Calculated properties

| crystal | symmetry | functional | magnetic moment [μB per atom] |
|---|---|---|---|
| InPd4LiNa2 | P4/mmm | r2SCAN | 0.00 |
| β-CsBiS2 | P21/c | r2SCAN+rVV10 | 0.00 |
| IrRuV2 | I4/mmm | PBE | 0.00 |
| chalcopyrite GaCuS2 | I-42d | r2SCAN | 0.00 |
| CdTcB4 | Pbam | r2SCAN | 0.00 |
| BeSi3P2 | I-4m2 | r2SCAN | 0.00 |
| Pb2HgO2F2 | C2/m | rev-vdW-DF2 | 0.00 |
| β-UCdO4 | - | r2SCAN | 0.00 |